Computed values

With PBEsol, harmonic, we obtain for SrMg5Sn3 (#123) (element: Sr) a one-dimensional root mean square displacement of strontium atoms at 298 K (PBEsol) of 0.138 Å. Calculations on SrMgBiH (#156) (element: Sr) with PBEsol, harmonic yield a one-dimensional root mean square displacement of strontium atoms at 298 K (PBEsol) of 0.139 Å.